DFT results

CaCm(PO4)2 (space group P-1, No. 2)
functional: DFT (r2SCAN)
energy of formation: -2.9 eV/atom

In2ScSr (space group P4/mmm, No. 123)
functional: DFT (r2SCAN)
mean Bader charge (Sr): 1.25 e
mean Bader charge (Sc): 1.37 e
mean Bader charge (In): -1.31 e

CsZnGaAs2 (space group C2/m)
functional: r2SCAN+rVV10 shifted to the HSE06 gap
calculated onset above band gap: 0.26 eV
onset of direct absorption at 10 per μm: 2.41 eV
direct absorption at 589 nm: 5.4 per μm
efficiency of an ideal solar cell 0.5 μm thick by direct absorption: 23.7 %

CuLaAs2 (space group P4/nmm, No. 129)
functional: DFT (r2SCAN)
mean interband ε2 from 800 to 2500 nm: 11

ZnAu2Y3 (space group P4/mmm, No. 123)
functional: DFT (r2SCAN)
interband ε2 (3 eV): 7.8
interband ε2 (5 eV): 6.2

ZnNi16Ca2 (space group R3m, No. 160)
functional: DFT (r2SCAN)
shear modulus: 79.2 GPa
Young's modulus: 202 GPa
Poisson ratio: 0.28
density: 7.61 g/cm³
hydrostatic bulk modulus: 151 GPa
universal anisotropy index: 0.05

Nb2CrCa2O8 (space group P-1, No. 2)
functional: r2SCAN+U
elastic constant (C45): 8.5 GPa
elastic constant (C46): -0.6 GPa
elastic constant (C56): 2.7 GPa

Bi2YTl3Te6 (space group C2/m, No. 12)
functional: r2SCAN+rVV10
field gradient Vzz (Y): 0.69 ×10²¹ V/m²
field gradient's asymmetry (Y): 0.49
field gradient Vzz (Bi): -4.97 ×10²¹ V/m²
field gradient's asymmetry (Bi): 0.12
quadrupole coupling size (Bi): 50.7 MHz
highest NQR line (Bi): 8.43 MHz